{"formula": "Cl on O's site in amorphous In-Ga-Zn oxide (In:Ga:Zn = 3:2:1)", "xc": "r2SCAN meta-GGA", "remark": "a learned potential made the glass; not checked against measurements; some of its traps are shallow in r2SCAN, and may ionise in a larger cell", "standard deviation of the ε(+1/-1) transition level across defect sites [eV]": 0.35}
{"formula": "N on O's site in amorphous Ga-Zn oxide (Ga:Zn = 1:5)", "xc": "DD-PBE0", "remark": "a learned potential made the glass; not checked against measurements, and a related check on crystals missed", "standard deviation of the ε(+1/-1) transition level across defect sites [eV]": 0.36, "SD over sites of the (+1/-1) CTL above the VBM [eV]": 0.37}
{"formula": "substitutional N at the O site in amorphous InGaZnO4 quenched at 3 K/ps", "xc": "HSE06 (relaxed in HSE06)", "remark": "a learned potential made the glass; not checked against measurements, and a related check on crystals missed", "standard deviation of the ε(+1/-1) transition level across defect sites [eV]": 0.21, "standard deviation of the ε(+1/0) transition level across defect sites [eV]": 0.29, "standard deviation of the ε(0/-1) transition level across defect sites [eV]": 0.32, "SD over sites of the (+1/-1) CTL above the VBM [eV]": 0.22, "SD over sites of the (+1/0) CTL above the VBM [eV]": 0.27, "SD over sites of the (0/-1) CTL above the VBM [eV]": 0.35}
{"formula": "interstitial H in amorphous In2O3", "xc": "HSE06 hybrid DFT", "remark": "a learned potential made the glass; not checked against measurements; the RPA puts such levels lower in energy", "standard deviation σ of the site-resolved (+1/-1) charge-state transition levels (hydride centers only at charge -1) [eV]": 0.17}
{"formula": "one H atom captured in an O vacancy in a-InGaZnO_x (In:Ga:Zn = 2:3:1)", "xc": "DD-PBE0", "remark": "a learned potential made the glass; not checked against measurements; some of its traps are shallow in r2SCAN, and may ionise in a larger cell", "standard deviation of the ε(+1/-1) transition level across defect sites [eV]": 0.28, "SD of the (+1/-1) CTL over sites, with any downhill hop taken in both charge states [eV]": 0.24}
{"formula": "H interstitial in amorphous In-Ga-Zn-O (In:Ga:Zn = 10:1:1)", "xc": "HISS", "remark": "a learned potential made the glass; not checked against measurements", "standard deviation σ of the site-resolved (+1/-1) charge-state transition levels (hydride centers only at charge -1) [eV]": 0.24}
{"formula": "O-site N dopant in amorphous InGaZnO (In/Ga/Zn = 4/1/1)", "xc": "HSE06 hybrid DFT", "remark": "a learned potential made the glass; not checked against measurements, and a related check on crystals missed", "standard deviation of the ε(+1/-1) transition level across defect sites [eV]": 0.24, "SD over sites of the (+1/-1) CTL above the VBM [eV]": 0.26}
{"formula": "H_i in a-In-Zn-O (In:Zn = 1:1)", "xc": "HSE06 (relaxed in HSE06)", "remark": "a learned potential made the glass; not checked against measurements; the RPA puts such levels lower in energy; some of its traps are shallow in r2SCAN, and may ionise in a larger cell", "standard deviation of the ε(+1/-1) transition level across defect sites [eV]": 0.25, "SD of the (+1/-1) CTL over sites, with any downhill hop taken in both charge states [eV]": 0.25, "standard deviation σ of the site-resolved (+1/-1) charge-state transition levels (hydride centers only at charge -1) [eV]": 0.21}
{"formula": "O-site F dopant in amorphous InGaZnO (In/Ga/Zn = 1/1/2)", "xc": "r2SCAN meta-GGA", "remark": "a learned potential made the glass; not checked against measurements; some of its traps are shallow in r2SCAN, and may ionise in a larger cell", "standard deviation of the ε(+1/-1) transition level across defect sites [eV]": 0.27}
{"formula": "O interstitial in amorphous In-Ga-Zn-O (In:Ga:Zn = 1:3:2)", "xc": "r2SCAN meta-GGA", "remark": "a learned potential made the glass; not checked against measurements, and a related check on crystals missed", "standard deviation of the ε(0/-2) transition level across defect sites [eV]": 0.21, "SD over sites of the (0/-2) CTL above the VBM [eV]": 0.21}
{"formula": "H_i in a-In-Ga-O (In:Ga = 1:2)", "xc": "HISS", "remark": "a learned potential made the glass; not checked against measurements; some of its traps are shallow in r2SCAN, and may ionise in a larger cell", "standard deviation of the ε(+1/-1) transition level across defect sites [eV]": 0.23, "SD of the (+1/-1) CTL over sites, with any downhill hop taken in both charge states [eV]": 0.22}
{"formula": "an O vacancy in amorphous In-Ga-Zn oxide (In:Ga:Zn = 1:4:1)", "xc": "HSE06 hybrid DFT", "remark": "a learned potential made the glass; not checked against measurements; the RPA puts such levels lower in energy; some of its traps are shallow in r2SCAN, and may ionise in a larger cell", "standard deviation of the ε(+2/0) transition level across defect sites [eV]": 0.36, "SD of the (+2/0) CTL over sites, with any downhill hop taken in both charge states [eV]": 0.34, "standard deviation over sites of the +2/0 transition level, both charges at one site [eV]": 0.36}
{"formula": "O_i in a-In-Ga-O (In:Ga = 1:1)", "xc": "HSE06 (relaxed in HSE06)", "remark": "a learned potential made the glass; not checked against measurements, and a related check on crystals missed", "standard deviation of the ε(0/-2) transition level across defect sites [eV]": 0.18, "standard deviation of the ε(0/-1) transition level across defect sites [eV]": 0.30, "standard deviation of the ε(-1/-2) transition level across defect sites [eV]": 0.28, "SD over sites of the (0/-2) CTL above the VBM [eV]": 0.19, "SD over sites of the (0/-1) CTL above the VBM [eV]": 0.28, "SD over sites of the (-1/-2) CTL above the VBM [eV]": 0.32}
{"formula": "an O vacancy in amorphous Ga-Zn oxide (Ga:Zn = 2:1)", "xc": "HISS", "remark": "a learned potential made the glass; not checked against measurements", "standard deviation of the ε(+2/0) transition level across defect sites [eV]": 0.32, "SD of the (+2/0) CTL over sites, with any downhill hop taken in both charge states [eV]": 0.38, "standard deviation over sites of the +2/0 transition level, both charges at one site [eV]": 0.31}
{"formula": "V_O defect in amorphous In-Zn oxide, In/Zn = 2/1", "xc": "HSE06 (relaxed in HSE06)", "remark": "a learned potential made the glass; not checked against measurements; the RPA puts such levels lower in energy; leaves out sites that trap nothing; some of its traps are shallow in r2SCAN, and may ionise in a larger cell", "standard deviation of the ε(+2/0) transition level across defect sites [eV]": 0.32, "standard deviation over sites of the +2/0 transition level, both charges at one site [eV]": 0.36}
{"formula": "F_O defect in a-In-Ga-O (In/Ga = 1/5)", "xc": "HSE06 hybrid DFT", "remark": "a learned potential made the glass; not checked against measurements; some of its traps are shallow in r2SCAN, and may ionise in a larger cell", "standard deviation of the ε(+1/-1) transition level across defect sites [eV]": 0.27}
{"formula": "O-site N dopant in amorphous InGaZnO (In/Ga/Zn = 2/1/3)", "xc": "HSE06 hybrid DFT", "remark": "a learned potential made the glass; not checked against measurements, and a related check on crystals missed; a single hole may be bound too weakly", "standard deviation of the ε(+1/0) transition level across defect sites [eV]": 0.34, "standard deviation of the ε(0/-1) transition level across defect sites [eV]": 0.43, "SD over sites of the (+1/0) CTL above the VBM [eV]": 0.31, "SD over sites of the (0/-1) CTL above the VBM [eV]": 0.40}
{"formula": "interstitial H in amorphous In-Ga oxide (In:Ga = 2:1)", "xc": "HSE06 hybrid DFT", "remark": "a learned potential made the glass; not checked against measurements; the RPA puts such levels lower in energy", "standard deviation σ of the site-resolved (+1/-1) charge-state transition levels (hydride centers only at charge -1) [eV]": 0.21}
{"formula": "N on O's site in amorphous In-Zn oxide (In:Zn = 1:5)", "xc": "HISS", "remark": "a learned potential made the glass; not checked against measurements, and a related check on crystals missed", "standard deviation of the ε(+1/-1) transition level across defect sites [eV]": 0.23, "SD over sites of the (+1/-1) CTL above the VBM [eV]": 0.26}
{"formula": "H interstitial in amorphous In-Ga-Zn-O (In:Ga:Zn = 1:1:4)", "xc": "HSE06 hybrid DFT", "remark": "a learned potential made the glass; not checked against measurements; the RPA puts such levels lower in energy", "standard deviation σ of the site-resolved (+1/-1) charge-state transition levels (hydride centers only at charge -1) [eV]": 0.16}
{"formula": "interstitial H in amorphous In-Ga-Zn oxide (In:Ga:Zn = 2:2:1)", "xc": "HSE06 (relaxed in HSE06)", "remark": "a learned potential made the glass; not checked against measurements; the RPA puts such levels lower in energy", "standard deviation σ of the site-resolved (+1/-1) charge-state transition levels (hydride centers only at charge -1) [eV]": 0.24}
{"formula": "N on O's site in amorphous In-Ga-Zn oxide (In:Ga:Zn = 3:1:1)", "xc": "r2SCAN meta-GGA", "remark": "a learned potential made the glass; not checked against measurements, and a related check on crystals missed", "standard deviation of the ε(+1/-1) transition level across defect sites [eV]": 0.31, "SD over sites of the (+1/-1) CTL above the VBM [eV]": 0.28}
{"formula": "V_O filled by two H in amorphous Ga2O3", "xc": "HSE06 hybrid DFT", "remark": "a learned potential made the glass; not checked against measurements; the RPA puts such levels lower in energy", "standard deviation of the ε(+2/0) transition level across defect sites [eV]": 0.09, "SD of the (+2/0) CTL over sites, with any downhill hop taken in both charge states [eV]": 0.12}
{"formula": "N_O defect in a-In-Zn-O (In/Zn = 1/2)", "xc": "HISS", "remark": "a learned potential made the glass; not checked against measurements, and a related check on crystals missed; a single hole may be bound too weakly", "standard deviation of the ε(+1/0) transition level across defect sites [eV]": 0.42, "standard deviation of the ε(0/-1) transition level across defect sites [eV]": 0.38, "SD over sites of the (+1/0) CTL above the VBM [eV]": 0.43, "SD over sites of the (0/-1) CTL above the VBM [eV]": 0.42}
{"formula": "one H atom captured in an O vacancy in a-InGaZnO_x (In:Ga:Zn = 4:2:3)", "xc": "DD-PBE0", "remark": "a learned potential made the glass; not checked against measurements; leaves out sites that trap nothing; some of its traps are shallow in r2SCAN, and may ionise in a larger cell", "standard deviation of the ε(+1/-1) transition level across defect sites [eV]": 0.24, "SD of the (+1/-1) CTL over sites, with any downhill hop taken in both charge states [eV]": 0.19}
{"formula": "H interstitial in amorphous In-Ga-Zn-O (In:Ga:Zn = 3:1:2)", "xc": "HSE06 hybrid DFT", "remark": "a learned potential made the glass; not checked against measurements; the RPA puts such levels lower in energy; some of its traps are shallow in r2SCAN, and may ionise in a larger cell", "standard deviation of the ε(+1/-1) transition level across defect sites [eV]": 0.26, "SD of the (+1/-1) CTL over sites, with any downhill hop taken in both charge states [eV]": 0.25}
{"formula": "two H trapped at one O vacancy in amorphous In–Ga–Zn–O with an In:Ga:Zn cation ratio of 1:2:1", "xc": "HISS", "remark": "a learned potential made the glass; not checked against measurements", "standard deviation of the ε(+2/0) transition level across defect sites [eV]": 0.19, "SD of the (+2/0) CTL over sites, with any downhill hop taken in both charge states [eV]": 0.24}
{"formula": "interstitial H in amorphous In-Ga-Zn oxide (In:Ga:Zn = 2:1:2)", "xc": "DD-PBE0", "remark": "a learned potential made the glass; not checked against measurements", "standard deviation σ of the site-resolved (+1/-1) charge-state transition levels (hydride centers only at charge -1) [eV]": 0.18}
{"formula": "an O vacancy holding two H in amorphous In-Zn oxide (In:Zn = 5:1)", "xc": "HSE06 (relaxed in HSE06)", "remark": "a learned potential made the glass; not checked against measurements; the RPA puts such levels lower in energy", "standard deviation of the ε(+2/0) transition level across defect sites [eV]": 0.18}